First-principles data

Formula, System, Functional, Remark, Result
"amorphous Si2N2O surface terminated with 1.7 NH2, 3.4 OH and 3.4 NH groups per nm²", "reaction O-H* + Ru(PhEt)(Et-chd) → O-Ru(PhEt)(Et-chd·H)* (Ru(PhEt)(Et-chd) = (1-ethyl-1,4-cyclohexadiene)(ethylbenzene)ruthenium), 1.18 nm² of surface per supercell", r2SCAN+rVV10, one patch of a glass that a learned potential made; the slab has a lower form, d_TS(H–C) of the bond formed in the reaction 1.17 Å; d_TS(Ru–O) of the bond formed in the reaction 2.79 Å; d_TS(O–H) of the bond cleaved in the reaction 1.66 Å; minimum possible magnitude of the transition state's imaginary frequency 181 1/cm; zero-point energy correction to the transition-state energy relative to the separated reactants 0.01 eV
"wurtzite CoO(0001) with 5.7 bridging OH per nm² (a model of cobalt's native oxide), carrying the product of O-H* + RuCpEt(CO)2 → O-RuEt(CO)2* + CpH", "reaction RuEt(CO)2* + H2 → RuH(CO)2* + C2H6, 1.40 nm² of surface per supercell", r2SCAN+rVV10, -, d_TS(H–C) of the bond formed in the reaction 1.67 Å; d_TS(Ru–H) of the bond formed in the reaction 1.66 Å; transition-state distance of the cleaved H-H bond 1.10 Å; d_TS(Ru–C) of the bond cleaved in the reaction 2.26 Å; minimum possible magnitude of the transition state's imaginary frequency 915 1/cm; zero-point energy correction to the transition-state energy relative to the separated reactants 0.11 eV